Computed values

Compound  Space group  System  Theory  Remark  Result  lab value
Zr2Ti2Au  Cmmm  -  PET-OMat-S (machine-learned potential)  -  VRH shear modulus G 38.57 GPa; aggregate Young's modulus Y (VRH) 102.8 GPa; ν_H 0.333; polycrystalline longitudinal elastic wave velocity v_l 4.376 km/s; shear sound speed (polycrystalline) 2.191 km/s; Debye temperature Θ_D from the average sound velocity 271.2 K  -
Sr₆CSeCl₆  No. 123  -  r2SCAN  -  VRH shear modulus G 21.87 GPa; aggregate Young's modulus Y (VRH) 54.56 GPa; elastic stiffness constant C11 88.19 GPa; elastic stiffness constant C12 10.62 GPa; elastic stiffness constant C13 11.73 GPa; elastic stiffness constant C33 79.87 GPa  -
LaLu₂TaO₇  No. 63  -  SevenNet-0+D3(BJ) (machine-learned potential)  -  VRH shear modulus G 84.73 GPa; aggregate Young's modulus Y (VRH) 216.7 GPa; ν_H 0.279; polycrystalline longitudinal elastic wave velocity v_l 5.568 km/s; shear sound speed (polycrystalline) 3.083 km/s; Debye temperature Θ_D from the average sound velocity 432.3 K  -
HfWMn₄  No. 164  -  MACE-MPA-0 (machine-learned potential)  -  VRH shear modulus G 68.23 GPa; aggregate Young's modulus Y (VRH) 184.0 GPa; elastic stiffness constant C11 304.0 GPa; elastic stiffness constant C12 160.6 GPa; elastic stiffness constant C13 149.8 GPa; elastic stiffness constant C33 293.7 GPa  -
FrCrTe₂  No. 166  -  PBEsol  -  VRH shear modulus G 21.27 GPa; aggregate Young's modulus Y (VRH) 53.43 GPa; elastic stiffness constant C11 67.23 GPa; elastic stiffness constant C12 18.61 GPa; elastic stiffness constant C13 22.61 GPa; elastic stiffness constant C33 66.42 GPa  -
MoAlF6  Fm-3m  -  MACE-MPA-0 (machine-learned potential)  -  VRH shear modulus G 43.26 GPa; aggregate Young's modulus Y (VRH) 113.9 GPa; elastic stiffness constant C11 267.4 GPa; elastic stiffness constant C12 21.00 GPa; elastic stiffness constant C44 17.55 GPa; ν_H 0.316  -
Sr₂ZrTiO₆  No. 12  -  SevenNet-0 (machine-learned potential)  -  VRH shear modulus G 70.27 GPa; aggregate Young's modulus Y (VRH) 183.5 GPa; ν_H 0.306; polycrystalline longitudinal elastic wave velocity v_l 7.002 km/s; shear sound speed (polycrystalline) 3.705 km/s; Debye temperature Θ_D from the average sound velocity 520.3 K  -
W2NbAl5  I4/mmm  -  PET-OMAD-S (machine-learned potential)  -  VRH shear modulus G 58.52 GPa; aggregate Young's modulus Y (VRH) 155.6 GPa; elastic stiffness constant C11 206.4 GPa; elastic stiffness constant C12 182.8 GPa; elastic stiffness constant C13 93.01 GPa; elastic stiffness constant C33 226.9 GPa  -
TiAu6Al6  Immm  -  EAM (force field)  doubtful: it relaxed to a cell whose proportions differ from the given one's by over 8%  VRH shear modulus G 23.92 GPa; aggregate Young's modulus Y (VRH) 66.63 GPa; ν_H 0.393; polycrystalline longitudinal elastic wave velocity v_l 3.760 km/s; shear sound speed (polycrystalline) 1.581 km/s; Debye temperature Θ_D from the average sound velocity 201.0 K  -
Mg4Hg3S6Se  R3m  -  PET-OMat-S (machine-learned potential)  -  VRH shear modulus G 17.42 GPa; aggregate Young's modulus Y (VRH) 46.91 GPa; elastic stiffness constant C11 79.63 GPa; elastic stiffness constant C12 39.52 GPa; elastic stiffness constant C13 33.75 GPa; elastic stiffness constant C33 84.70 GPa  -
GaAl₂As₃  No. 156  -  PET-OMat-S (machine-learned potential)  -  VRH shear modulus G 39.65 GPa; aggregate Young's modulus Y (VRH) 98.65 GPa; ν_H 0.244; theoretical Vickers hardness (H_v, empirical model) 5.988 GPa; polycrystalline longitudinal elastic wave velocity v_l 5.356 km/s; shear sound speed (polycrystalline) 3.117 km/s  -
Na₂MgH₄  No. 139  -  PET-OMat-S (machine-learned potential)  -  VRH shear modulus G 21.67 GPa; aggregate Young's modulus Y (VRH) 52.65 GPa; elastic stiffness constant C11 57.50 GPa; elastic stiffness constant C12 13.80 GPa; elastic stiffness constant C13 19.50 GPa; elastic stiffness constant C33 56.34 GPa  -
cobalt(III) selenide  No. 148  -  PET-OMat-S (machine-learned potential)  -  VRH shear modulus G 40.33 GPa; aggregate Young's modulus Y (VRH) 101.3 GPa; elastic stiffness constant C11 138.9 GPa; elastic stiffness constant C12 46.53 GPa; elastic stiffness constant C13 43.93 GPa; elastic stiffness constant C33 90.02 GPa  -
Mg3HgAu2  P4/mmm  on the lattice of Mg3IrAu2  PET-OMat-S (machine-learned potential)  -  VRH shear modulus G 35.93 GPa; aggregate Young's modulus Y (VRH) 97.62 GPa; elastic stiffness constant C11 144.1 GPa; elastic stiffness constant C12 104.1 GPa; elastic stiffness constant C13 105.5 GPa; elastic stiffness constant C33 122.9 GPa  -
Bi₆WO₁₂  No. 148  -  PET-OMat-S (machine-learned potential)  -  VRH shear modulus G 31.70 GPa; aggregate Young's modulus Y (VRH) 83.23 GPa; elastic stiffness constant C11 105.2 GPa; elastic stiffness constant C12 46.89 GPa; elastic stiffness constant C13 47.64 GPa; elastic stiffness constant C33 195.1 GPa  -
WCo₅Pd₂  No. 69  -  MACE-MPA-0 (machine-learned potential)  -  VRH shear modulus G 92.17 GPa; aggregate Young's modulus Y (VRH) 238.5 GPa; ν_H 0.294; polycrystalline longitudinal elastic wave velocity v_l 5.263 km/s; shear sound speed (polycrystalline) 2.844 km/s; Debye temperature Θ_D from the average sound velocity 406.2 K  -
TaTiMoPd  No. 99  -  PET-OMat-S (machine-learned potential)  -  VRH shear modulus G 65.08 GPa; aggregate Young's modulus Y (VRH) 174.5 GPa; elastic stiffness constant C11 284.3 GPa; elastic stiffness constant C12 141.2 GPa; elastic stiffness constant C13 129.0 GPa; elastic stiffness constant C33 276.6 GPa  -
strontium molybdate  No. 141  -  PET-MAD-S 1.6 (machine-learned potential)  -  VRH shear modulus G 23.13 GPa; aggregate Young's modulus Y (VRH) 62.17 GPa; elastic stiffness constant C11 125.2 GPa; elastic stiffness constant C12 26.59 GPa; elastic stiffness constant C13 36.31 GPa; elastic stiffness constant C33 152.0 GPa  SrMoO4 (I41/a): shear modulus 33.4 GPa (Hill average from single-crystal elastic constants, ultrasonic pulse), Young's modulus 87 GPa
Ba₆Tc₂N₆O  No. 148  -  PET-OMat-S (machine-learned potential)  -  VRH shear modulus G 23.68 GPa; aggregate Young's modulus Y (VRH) 59.92 GPa; elastic stiffness constant C11 92.31 GPa; elastic stiffness constant C12 28.39 GPa; elastic stiffness constant C13 22.11 GPa; elastic stiffness constant C33 61.63 GPa  -
MgHg₄STe₄  No. 119  -  r2SCAN  -  VRH shear modulus G 12.74 GPa; aggregate Young's modulus Y (VRH) 34.74 GPa; elastic stiffness constant C11 67.13 GPa; elastic stiffness constant C12 24.84 GPa; elastic stiffness constant C13 36.77 GPa; elastic stiffness constant C33 50.67 GPa  -
ScW₅  No. 12  -  MACE-MPA-0 (machine-learned potential)  -  VRH shear modulus G 105.3 GPa; aggregate Young's modulus Y (VRH) 279.7 GPa; ν_H 0.329; polycrystalline longitudinal elastic wave velocity v_l 5.072 km/s; shear sound speed (polycrystalline) 2.563 km/s; Debye temperature Θ_D from the average sound velocity 335.0 K  -
TaAu3  I4/mmm  -  PET-OMAD-S (machine-learned potential)  -  VRH shear modulus G 45.92 GPa; aggregate Young's modulus Y (VRH) 128.0 GPa; elastic stiffness constant C11 263.9 GPa; elastic stiffness constant C12 143.7 GPa; elastic stiffness constant C13 195.8 GPa; elastic stiffness constant C33 218.2 GPa  -
ScWO₄  No. 65  -  PET-OMAD-S (machine-learned potential)  -  VRH shear modulus G 94.77 GPa; aggregate Young's modulus Y (VRH) 246.9 GPa; ν_H 0.302; polycrystalline longitudinal elastic wave velocity v_l 6.890 km/s; shear sound speed (polycrystalline) 3.667 km/s; Debye temperature Θ_D from the average sound velocity 540.5 K  -
Na₂LiRhH₆  No. 164  -  MACE-MPA-0 (machine-learned potential)  -  VRH shear modulus G 13.09 GPa; aggregate Young's modulus Y (VRH) 33.53 GPa; elastic stiffness constant C11 60.87 GPa; elastic stiffness constant C12 18.63 GPa; elastic stiffness constant C13 1.19 GPa; elastic stiffness constant C33 66.85 GPa  -
YNi₄GaAl₂  No. 166  -  MACE-MPA-0 (machine-learned potential)  -  VRH shear modulus G 43.62 GPa; aggregate Young's modulus Y (VRH) 115.3 GPa; elastic stiffness constant C11 198.0 GPa; elastic stiffness constant C12 94.43 GPa; elastic stiffness constant C13 72.48 GPa; elastic stiffness constant C33 129.4 GPa  -
calcium pentafluoroaluminate  No. 71  -  SevenNet-0 (machine-learned potential)  -  VRH shear modulus G 36.55 GPa; aggregate Young's modulus Y (VRH) 95.06 GPa; maximum phonon frequency at Γ (simulation cell) 641.5 cm⁻¹; ν_H 0.300; polycrystalline longitudinal elastic wave velocity v_l 6.786 km/s; shear sound speed (polycrystalline) 3.625 km/s  -
CuZnAlSe₃  No. 8  -  SG4  -  VRH shear modulus G 27.28 GPa; aggregate Young's modulus Y (VRH) 72.38 GPa; ν_H 0.327; polycrystalline longitudinal elastic wave velocity v_l 4.593 km/s; shear sound speed (polycrystalline) 2.331 km/s  -
AlFeO₃  No. 167  -  rigid-ion Morse (force field)  -  VRH shear modulus G 100.9 GPa; aggregate Young's modulus Y (VRH) 259.9 GPa; elastic stiffness constant C11 402.9 GPa; elastic stiffness constant C12 205.3 GPa; elastic stiffness constant C13 103.1 GPa; elastic stiffness constant C33 276.5 GPa  -
AgCdPS4  I-4  -  PET-OMat-S+D3(BJ) (machine-learned potential)  -  VRH shear modulus G 8.89 GPa; aggregate Young's modulus Y (VRH) 24.37 GPa; elastic stiffness constant C11 36.96 GPa; elastic stiffness constant C12 23.35 GPa; elastic stiffness constant C13 32.72 GPa; elastic stiffness constant C33 48.07 GPa  -
Ba₂CdSeO₆  No. 225  -  r2SCAN  -  VRH shear modulus G 67.63 GPa; aggregate Young's modulus Y (VRH) 172.9 GPa; elastic stiffness constant C11 216.2 GPa; elastic stiffness constant C12 87.21 GPa; elastic stiffness constant C44 69.78 GPa  -
Nb₈Au  No. 139  -  GFN1-xTB (tight binding)  -  VRH shear modulus G 37.06 GPa; aggregate Young's modulus Y (VRH) 100.1 GPa; elastic stiffness constant C11 131.9 GPa; elastic stiffness constant C12 99.19 GPa; elastic stiffness constant C13 99.02 GPa; elastic stiffness constant C33 147.8 GPa  -
Hf4Sb2AsP  P-3m1  -  SevenNet-0 (machine-learned potential)  -  VRH shear modulus G 28.65 GPa; aggregate Young's modulus Y (VRH) 78.90 GPa; elastic stiffness constant C11 123.1 GPa; elastic stiffness constant C12 84.31 GPa; elastic stiffness constant C13 105.7 GPa; elastic stiffness constant C33 153.8 GPa  -